When tetragonal In3SbP2 (space group I-4m2, no. 119) is calculated with PBE+D3(BJ) (remark: doubtful: the cell and its end members may not have kept one structure), the energy of mixing from InSb and InP in the F-43m structure is 42.72 meV/atom.

We ran WC on tetragonal In3Sb2P (space group I-4m2, no. 119) (remark: doubtful: it includes the strain energy of another functional's geometry) and found that its energy of mixing from InSb and InP in the F-43m structure is 41.81 meV/atom.